Computed values

Calculations on SnTiZrSiO₈ (I4̄m2) with SevenNet-0 (machine-learned potential) (remark: doubtful: the cell and its end members may not have kept one structure) yield an enthalpy of mixing ΔH_mix from the I4̄m2 end members Zr₂SnSiO₈ and Ti₂SnSiO₈ of 42.48 meV atom⁻¹.